{"compound": "MgCd3O4", "space_group": "Pmmm", "system": "self-trapped electron", "method": "r2SCAN", "remark": "no self-trapped carrier was found", "energy gain of the trapped state over the delocalized state [eV]": 0.00}
{"compound": "FePtSbO6", "space_group": "P-31c", "system": "(10-12) surface, ending in 2 O over 2 O and PtSb", "method": "r2SCAN+U", "on-site magnetic moment μ of the outermost Fe atoms [μ_B]": 3.79}
{"compound": "wurtzite GaN", "space_group": "P63mc", "system": "Mn on Ga's site next to interstitial Ga", "method": "HSE06", "remark": "Mn_Ga–Ga_i(+2) has rearranged away from the named sites; Mn_Ga–Ga_i(+1) has rearranged away from the named sites", "(+/2+) thermodynamic transition level above the valence band edge [eV]": 2.63, "(+/2+) thermodynamic transition level below the conduction band edge [eV]": 0.56}
{"compound": "O20 Sn7 Ti3", "space_group": "Cmmm, No. 65", "system": "point defect F_O, crystallographic site 8o, (x, y, z) = (0.2, 0, 0.3)", "method": "r2SCAN with HSE06 band edges", "remark": "further charges may be stable", "(0/+) thermodynamic transition level above the valence band edge [eV]": 3.19, "(0/+) thermodynamic transition level below the conduction band edge [eV]": 0.51}
{"compound": "Cu2 Fe1 Ge1 Se4", "space_group": "I-42m, No. 121", "method": "r2SCAN", "formation enthalpy [eV atom⁻¹]": -0.33}
{"compound": "Mg1 Mn2 Se3", "space_group": "Immm, No. 71", "system": "(101) surface plane, terminated by MnSe over MgSe, from the bulk band edges", "method": "r2SCAN", "valence band maximum below the vacuum level [eV]": 4.91}
{"compound": "Br7 I1 Pu3", "space_group": "Cm, No. 8", "method": "r2SCAN+rVV10", "magnitude of the spin contribution to the plutonium magnetic moment in the presence of SOC [μ_B]": 4.88, "spin contribution to the total magnetic moment with SOC [μB per formula unit]": 15.57}
{"compound": "In4 S1 Se3", "space_group": "P63mc, No. 186", "system": "sulfur–selenium anti-site defect pair, charge: 0", "method": "r2SCAN+rVV10", "close anti-site pair energy [eV]": -0.05}
{"compound": "O7 Ta1 Y3", "space_group": "C2221, No. 20", "system": "(110) surface plane, terminated by O over 2 O and, on the other side, terminated by O over O, O and O", "method": "r2SCAN", "average surface energy [J/m^2]": 1.17, "energy of filled surface states above the top of the valence band [eV]": 0.36, "average tensile surface stress (τ11 + τ22)/2 [N/m]": 2.0}
{"compound": "Ba2TiO4", "space_group": "P21/c", "system": "Cr on Ti's site", "method": "HSE06", "remark": "further charges may be stable", "emission bandwidth at 300 K for electron capture by a center of charge +1 [eV]": 0.78}
{"compound": "Cr5 Se8", "space_group": "C2/m, No. 12", "system": "(11-1) surface plane, terminated by Se over Se, Cr, Cr and 2 Se", "method": "r2SCAN", "outward displacement of the outermost Se atoms relative to the slab centre [Å]": 0.05}
{"compound": "LiBa2ReN4", "space_group": "P21/m", "system": "Li vacancy", "method": "r2SCAN with HSE06 band edges", "remark": "further charges may be stable", "number of unpaired electrons in the 0 charge state": 1, "number of unpaired electrons in the -1 charge state": 0.00}
{"compound": "bulk 2H-MoS2", "system": "O_i migration, neutral", "method": "r2SCAN", "remark": "this method missed its lab check", "barrier height for (0 0 1) in-plane migration [eV]": 1.68}
{"compound": "La1 Ni4 Y2 Zn2", "space_group": "C2/m, No. 12", "system": "(010) surface plane, terminated by La1 Ni4 Y2 Zn2 over La1 Ni4 Y2 Zn2", "method": "r2SCAN", "scalar surface stress ½ Tr f (positive if tensile) [N/m]": 1.4}
{"compound": "m-ZrO2", "system": "V_O–Si_Zr center", "method": "HSE06", "total magnetization for charge state q = +2 [μ_B]": 0, "total magnetization for charge state q = 0 [μ_B]": 0, "total magnetization for charge state q = -1 [μ_B]": 1}
{"compound": "N2 O3 Ti3", "space_group": "Cmcm, No. 63", "system": "(010) surface plane, terminated by 2 O over 2 Ti", "method": "r2SCAN", "E_surf [J/m^2]": 0.98}
{"compound": "Al4 As3 Sb1", "space_group": "P-43m, No. 215", "system": "(100) surface plane, terminated by a half-occupied layer of Al over 2 As, from the bulk band edges", "method": "r2SCAN+rVV10", "valence band maximum below the vacuum level [eV]": 5.70}
{"compound": "tetragonal Ag2MgSnS4", "space_group": "#111", "system": "Nd substitutional on Ag, in the growth that favours it most", "method": "r2SCAN with HSE06 band edges", "remark": "further charges may be stable", "formation energy in the +2 charge state with the Fermi level at the valence band maximum [eV]": 0.39, "formation energy in the 0 charge state with the Fermi level at the valence band maximum [eV]": 2.09}
{"compound": "YVB4", "space_group": "Pbam", "system": "neutral Y vacancy, Y-rich", "method": "r2SCAN", "energy of formation [eV]": 6.00}
{"compound": "F4 Mn1 Sr1", "space_group": "I41/a, No. 88", "system": "(112) surface plane, terminated by F over 2 F, from the bulk band edges", "method": "r2SCAN+U", "electron affinity [eV]": 1.67}
{"compound": "monoclinic HfO2", "system": "N_O–Ca_Hf center", "method": "r2SCAN", "remark": "the host may rearrange around Ca_Hf–N_O(+5); Ca_Hf–N_O(+5) may not be converged; the host may rearrange around Ca_Hf–N_O(+4); Ca_Hf–N_O(+4) may not be converged", "(4+/5+) thermodynamic transition level above the valence band edge [eV]": -0.48}
{"compound": "corundum (Al2O3)", "system": "Ge_Al–Cl_O center", "method": "r2SCAN", "complex binding energy ((Cl_O-Ge_Al)²⁺ formed from Cl_O⁺ + Ge_Al⁺, energy cost of separating the pair) [eV]": -0.58, "complex binding energy ((Cl_O-Ge_Al)⁰ formed from Cl_O⁺ + Ge_Al⁻, energy cost of separating the pair) [eV]": 1.21, "complex binding energy ((Cl_O-Ge_Al)⁻ formed from Cl_O⁺ + Ge_Al²⁻, energy cost of separating the pair) [eV]": 2.02}
{"compound": "Ba1 Co1 O5 Y2", "space_group": "Pnma, No. 62", "system": "(100) surface plane, terminated by 2 O over Y", "method": "r2SCAN+U", "outward displacement of the outermost O atoms relative to the slab centre [Å]": -0.12}
{"compound": "Ni2TaAl", "space_group": "Fm-3m", "system": "(111) surface, ending in half a plane of Al over Ni", "method": "r2SCAN", "WF [eV]": 4.62}